{"formula": "amorphous InGaZnO4 with a low mass density of 5.24 g cm⁻³", "case": "Ga atom (bonded to 4 O; 3.74 Å from the defect) at interstitial H (charge -1; as a hydroxyl; nearest metals Zn at 2.6 Å, In at 2.7 Å, Ga at 3.4 Å, Ga at 3.5 Å and Zn at 3.6 Å)", "xc": "HSE06 on r²SCAN geometries", "remark": "such values missed their lab check; a learned potential made the glass; metals trap two of the electrons, and in HSE06 such forms are almost never as stable as charge +1; includes a lasting rearrangement of the glass; the sign means little, as η is near 1", "C_Q (e²qQ/h) of ⁷¹Ga [MHz]": 14.9}
{"formula": "HfO2/SiO2:N/Si(001)", "case": "Hf atom (bonded to 5 O at 1.97 to 2.29 Å and 1 N at 2.25 Å; 2.1 Å into the amorphous HfO2 from the SiO2/HfO2 interface nearest the channel's upper face) in a stack", "xc": "HSE06 ΔSCF", "remark": "atoms' shifts narrowly missed their lab check; one small model of the interface; a final state kept from drawing electrons into an empty level; the frozen core made Hf's shifts 21% too large in test molecules", "Hf 4f BE shift (reference: mean peak position inside the amorphous HfO2 film) [eV]": -0.56}
{"formula": "CO* → C* + O* on F-precovered Mo(110) (10.7 F atoms/nm²)", "case": "1.12 nm² cell", "xc": "harmonic transition-state theory on rev-vdW-DF2", "remark": "this method missed its lab check on clean surfaces' barriers; the layer rearranges into a higher form than its reference, and a lower one may exist; the layer has a lower arrangement that the search missed", "log₁₀ of the forward rate constant k_f (s⁻¹) at 200 °C": 0.5, "log₁₀ of the forward rate constant k_f (s⁻¹) at 300 °C": 2.4, "log₁₀ of the forward rate constant k_f (s⁻¹) at 400 °C": 3.8}
{"formula": "Si–Si scission by aqueous NH4⁺/HF2⁻ in SiH2(OH)-SiH3 (Si cluster model)", "case": "3 further explicit waters, etchant at 1 mol/L, its parts already together, a second alternative to the lowest path found, associative path", "xc": "DLPNO-CCSD(T)/CBS//B3LYP-D4 plus ωB97M-V/SMD solvation", "remark": "this method missed its lab check", "activation free energy at 25 °C (largest rise from the reactants or any earlier minimum) [kJ mol⁻¹]": 83.1}
{"formula": "Ir(hfac)(CO)2 adsorbed on Ir(111) precovered with 23.0 B per nm²", "case": "1.61 nm² cell, hfac: hexafluoroacetylacetonate", "xc": "rev-vdW-DF2", "remark": "this method missed its lab check on clean surfaces; the surface itself rearranges; the layer rearranges into a higher form than its reference, and a lower one may exist; the layer has a lower arrangement that the search missed; the search may have missed a lower arrangement of the layer", "adsorption energy, with more negative values meaning stronger binding [eV]": -3.79, "E_ads − E_ads(clean surface), positive if weaker [eV]": -0.94}
{"formula": "HfB2 (hafnium diboride)", "sg": "P6/mmm", "case": "N at a vacancy trap on the B sublattice, N next to 2 B", "xc": "PBEsol on rescaled r²SCAN geometries", "remark": "not checked against measurements", "interstitial N–vacancy binding energy without zero-point correction (positive = attractive) [eV]": 3.14, "trapping energy of interstitial nitrogen at the vacancy (positive if trapping is favourable, including r2SCAN zero-point energy) [eV]": 3.18}
{"formula": "RuSi (ruthenium monosilicide)", "sg": "Pm-3m", "case": "in biaxial tension in (111), equal strains in the plane, free along its normal", "xc": "r2SCAN", "remark": "past the first instability in r2SCAN", "perpendicular strain ε_⊥ at an in-plane biaxial strain of 6% [%]": -4.6, "perpendicular strain ε_⊥ at an in-plane biaxial strain of 8% [%]": -5.5, "perpendicular strain ε_⊥ at an in-plane biaxial strain of 10% [%]": -6.1, "perpendicular strain ε_⊥ at an in-plane biaxial strain of 12% [%]": -6.6, "perpendicular strain ε_⊥ at an in-plane biaxial strain of 14% [%]": -7.0, "perpendicular strain ε_⊥ at an in-plane biaxial strain of 16% [%]": -7.4}
{"formula": "freestanding monolayer 2H-WS2 with NH3 at the S site", "xc": "rev-vdW-DF2", "remark": "such values missed their lab check", "double donor level (+1/+2) above E_v [eV]": -0.66, "double donor level (+1/+2) below E_c [eV]": 2.52, "(+2/+1) charge transition level relative to the vacuum level [eV]": -6.59}
{"formula": "amorphous indium gallium oxide with an atomic In:Ga ratio of 1:2", "case": "In atom (bonded to 5 O; 2.55 Å from the defect) at an O vacancy with one H 3.6 Å away (charge -1; as H on metal; the missing O was bonded to 1 In and 2 Ga; the metals nearest to the vacant site are In at 1.5 Å, Ga at 1.7 Å, In at 2.5 Å, Ga at 3.0 Å and Ga at 3.3 Å)", "xc": "r2SCAN", "remark": "not checked against measurements; a learned potential made the glass; metals trap two of the electrons, and in HSE06 such forms are almost never as stable as charge +1; without the cell's charged background, about 0.2 eV higher per unit of positive charge; with the core hole its sign may differ", "initial-state chemical shift of the In 1s binding energy from its mean in the defect-free film [eV]": 0.75, "initial-state ΔBE(In 1s) vs. the same atom without the defect [eV]": 0.46}
{"formula": "gaseous NbF5(OMe2)", "case": "name: (dimethyl ether)pentafluoroniobium", "xc": "PBE0-D3(BJ)//ωB97X-D3(BJ)", "remark": "not checked against measurements", "vertical ionization potential [eV]": 11.53, "adiabatic ionisation energy (cation relaxes to weakly associated fragments) [eV]": 10.14, "EA_v [eV]": 0.59, "adiabatic electron affinity [eV]": 1.35, "anion vertical detachment energy [eV]": 2.13}
{"formula": "amorphous In-Ga-Zn oxide (In:Ga:Zn = 10:1:1)", "case": "O atom (bonded to 3 In; 3.34 Å from the defect) at interstitial H (charge -1; as H on metal; nearest metals In at 1.8 Å, In at 2.8 Å, Zn at 2.9 Å, Ga at 3.2 Å and In at 3.2 Å)", "xc": "HSE06 on r²SCAN geometries", "remark": "such values missed their lab check; a learned potential made the glass; usually not the lowest form at this charge; includes a lasting rearrangement of the glass", "C_Q(¹⁷O) [MHz]": 5.48}
{"formula": "Pca2₁ HfO2 with Mg on 3.12% and Nb on 6.25% of the cation sites", "case": "stress-free, one quasi-random Hf29Nb2MgO64 cell, uniform polarization reversal through the tetragonal structure", "xc": "r²SCAN+rVV10", "saddle-point volume per cation site [Å^3]": 33.13, "calculated E_gap (at the transition state) [eV]": 3.78}
{"formula": "α-gallium(III) nitride", "case": "B-Ca pair (BGa–CaGa), charge -1, Cs symmetry, local vibrational mode: the highest of 8 found about its light atoms, mainly a stretch of N-B", "xc": "HSE06 at r²SCAN's lattice", "remark": "the structure may be metastable in r2SCAN", "ω_harm [1/cm]": 1100}
{"formula": "A-lanthanum(III) oxide", "case": "La-site In (InLa), with the pure elements as reservoirs", "xc": "HSE06", "remark": "a hybrid suits this metal reservoir poorly; not checked against measurements", "defect formation energy at mid-gap [eV]": 5.65, "favoured charge state with the Fermi energy at the middle of the band gap [e]": 0.00, "formation energy at the VBM for charge state +2 [eV]": 3.24, "formation energy at the VBM for charge state 0 [eV]": 5.65, "formation energy at the VBM for charge state -2 [eV]": 12.78}
{"formula": "a-Al2O3 with 7.2 surface OH sites per nm²", "case": "band of the O-H stretch of OH bonded to two Al (the lower in wavenumber of 2 such; one mode per cell), 1.1 nm² cell", "xc": "PBEsol", "remark": "such values missed their lab check in r2SCAN+rVV10; one small patch, and a learned potential made the glass", "harmonic vibrational wavenumber ν̃ [1/cm]": 3575}
{"formula": "OsSi (osmium monosilicide)", "sg": "Pm-3m", "case": "freestanding 3.95-nm-thick (110)-oriented thin film, 19 atomic layers, 300 K, current along [001]", "xc": "r2SCAN", "remark": "not checked against measurements", "Sharvin conductance per unit width [G₀/nm]": 23.0, "ballistic conductance per unit cross-sectional area [×10¹⁵ S/m²]": 0.452, "ballistic conductance per area normalized to the bulk value": 1.04, "σ/σ_bulk (same constant τ)": 0.786}